When selenium monosulfide (SeS) in P1 (ordering with P1 symmetry, 33% of pairs unlike) is calculated with PBE+D3(BJ), the relative energy vs. the C2 ordering with 100% heteroatomic pairs is -12.48 meV atom⁻¹.

We ran AM05 on YScSi2O7 in C2/m (ordering with C2 symmetry, 67% of pairs unlike) (remark: doubtful: it includes the strain energy of another functional's geometry) and found that its relative energy vs. the C2 ordering with 100% heteroatomic pairs is 0.674 meV atom⁻¹.

When Na2BiSbO4 in C2 (ordering with C2 symmetry, 67% of pairs unlike) is calculated with LAK (remark: doubtful: it includes the strain energy of another functional's geometry), the relative energy vs. the C2 ordering with 100% heteroatomic pairs is 4.552 meV atom⁻¹.

When TeSe in P1 (ordering with P1 symmetry, 33% of pairs unlike) is calculated with PBE (remark: doubtful: it includes the strain energy of another functional's geometry), the relative energy vs. the C2 ordering with 100% heteroatomic pairs is 25.77 meV atom⁻¹.